{"formula": "β-Si3N4", "sg": "P63/m", "case": "+1% biaxial strain in the (10-10) plane, other dimensions held", "xc": "DFT (PBEsol)", "directionally averaged hole effective mass (harmonic mean) [m_e]": 0.999, "mean biaxial stress (tension positive) [GPa]": 5.598}
{"formula": "tetragonal VRu₅Co₄", "sg": "P4/mmm, No. 123", "xc": "DFT (PBEsol)", "calculated band gap [eV]": 0.00}
{"formula": "hexagonal AlC", "sg": "P6₃/mmc, No. 194", "xc": "LAK", "volume per atom [Å³ per atom]": 11.4}
{"formula": "cubic KO₄Cl", "sg": "F4̄3m, No. 216", "xc": "HSE06@PBE", "calculated band gap [eV]": 7.00, "experiment": "KO4Cl (Pnma): band gap 6.0 eV (approximate value)"}
{"formula": "orthorhombic TaWMo₂Ge₄Si₄", "sg": "Imm2, No. 44", "case": "pressurized to 10 GPa", "xc": "DFT (PBE)", "longest Ge bond length in the first coordination shell [Å]": 2.719, "(V − V0)/V0 [%]": -4.878}
{"formula": "rhombohedral TiBiAl₂O₆", "sg": "R3, No. 146", "xc": "PET-OMat-S (machine-learned potential)", "GH [GPa]": 78.47, "isotropic Young's modulus in the Voigt–Reuss–Hill (VRH) scheme [GPa]": 202.8, "elastic tensor component C11 [GPa]": 313.4, "elastic tensor component C12 [GPa]": 146.3, "elastic tensor component C13 [GPa]": 81.90, "elastic tensor component C33 [GPa]": 243.3}
{"formula": "orthorhombic KFeHf₂O₆", "sg": "Amm2, No. 38", "xc": "r²SCAN+rVV10", "remark": "not the ground state", "electron band mass [m_e]": 5.30}
{"formula": "Sb2SeTe2", "case": "sheet", "xc": "r2SCAN meta-GGA", "VBM depth below vacuum [eV]": 5.13}
{"formula": "InSn", "sg": "Pm-3m", "xc": "DFT (PBEsol)", "volume per atom [Å³ per atom]": 25.9}
{"formula": "MgZn2O3", "sg": "P3m1", "case": "-1.5% biaxial strain in the (10-10) plane", "xc": "DFT (PBE)", "directionally averaged hole effective mass (harmonic mean) [m_e]": 0.787, "strain energy [meV per atom]": 3.286, "mean biaxial stress (tension positive) [GPa]": -2.644}
{"formula": "rhombohedral BiScO₃", "sg": "R3m, No. 160", "xc": "MACE-MPA-0 (machine-learned potential)", "heat of formation [eV/atom]": -2.50}
{"formula": "tetragonal Ba₂MnNiO₆", "sg": "P4/mmm, No. 123", "case": "ε_[110] = -1%, uniaxial", "xc": "DFT (PBEsol)", "DOS within ~0.2 eV of EF [states/eV per atom]": 0.968, "spin polarisation of the electronic states near the Fermi level [%]": 2.97, "largest local spin magnetic moment μ_spin [μ_B]": 2.297}
{"formula": "monoclinic Ga₄Al₄As₇Sb", "sg": "Pm, No. 6", "xc": "DFT (PBEsol)", "minimum distance from As to its nearest neighbors [Å]": 2.425, "longest As bond length in the first coordination shell [Å]": 2.487}
{"formula": "Pb2ZrTiO6", "sg": "Pmm2", "xc": "MACE-MPA-0 (machine-learned potential)", "remark": "doubtful: it relaxed to a cell whose proportions differ from the given one's by over 8%", "incompressibility [GPa]": 64, "experiment": "PbZr0.5Ti0.5O3 (alloy): bulk modulus 76 GPa (ceramic, sample possibly porous)"}
{"formula": "orthorhombic ordered Mg₀.₂₅Zn₀.₇₅O", "sg": "Amm2, No. 38", "xc": "DFT (PBEsol)", "volume per atom [Å³ per atom]": 11.8}
{"formula": "monoclinic ordered Ge₀.₂Si₀.₈", "sg": "C2/m, No. 12", "xc": "DFT (PBEsol)", "calculated direct gap Eg,dir [eV]": 0.799}